Computed values

tetragonal Ni2O6Te in P42/mnm by PW91 (remark: doubtful: it includes the strain energy of another functional's geometry) → formation enthalpy -0.85 eV atom⁻¹
AgSrLaTeO6 in F-43m by SevenNet-0 (machine-learned potential) → formation enthalpy -1.82 eV atom⁻¹
orthorhombic Ca3P4SrZn2 in Amm2 by r2SCAN meta-GGA (remark: doubtful) → formation enthalpy -1.00 eV atom⁻¹
Ba6SiGeO10 in I-42m by GGA-PBEsol → formation enthalpy -2.76 eV atom⁻¹
rhombohedral Cd4Mg3S2Se5 in R3m by PET-OMAD-S (machine-learned potential) → formation enthalpy -0.87 eV atom⁻¹
hexagonal NTiZr2 in P63/mmc by GGA-PBEsol → formation enthalpy -0.92 eV atom⁻¹
Cs2Te in P63/mmc by GGA-PBE → formation enthalpy -0.99 eV atom⁻¹ [experiment: Cs2Te (Pnma): formation enthalpy = -361.42 kJ/mol (solution calorimetry)]
wurtzite ZnO in P63mc by PBE+D4 → formation enthalpy -1.50 eV atom⁻¹ [experiment: formation enthalpy = -350.5 kJ/mol (hexagonal, 298 K)]
monoclinic GeNbSi5W2 in Cm by GGA-PBEsol → formation enthalpy -0.44 eV atom⁻¹
monoclinic LaLuO3 (lanthanum lutetium oxide) in C2/m by r2SCAN meta-GGA → formation enthalpy -3.74 eV atom⁻¹
Hf2Ta3N5 in R-3m by PET-OMat-S (machine-learned potential) → formation enthalpy -1.27 eV atom⁻¹
rhombohedral Hg2SeTe in R3m by GGA-PBE (remark: doubtful) → formation enthalpy -0.16 eV atom⁻¹
orthorhombic AlGaNP in Pmc21 by GGA-PBEsol → formation enthalpy -0.61 eV atom⁻¹
LaNbO4 in P-4m2 by GGA-PBEsol → formation enthalpy -2.88 eV atom⁻¹
cubic CoSi (cobalt monosilicide) in Fm-3m by revPBE → formation enthalpy 0.15 eV atom⁻¹ [experiment: CoSi (P213): formation enthalpy = -100 kJ/mol (298 K)]
tetragonal Ge5HfSi4 in I-4m2 by SevenNet-0 (machine-learned potential) → formation enthalpy 0.13 eV atom⁻¹